Simulation summary

formula	symmetry	case	theory	energy of formation [eV]
Ag2ZnSiS4	Pc	neutral S vacancy, site 2a at 0.41 0.32 0.27, S-rich	r²SCAN	2.5
12R-Ba4ZrRu3O12	-	neutral missing O atom, 18h site at (0.16, 0.84, 0.46), O-rich conditions	r²SCAN	3.6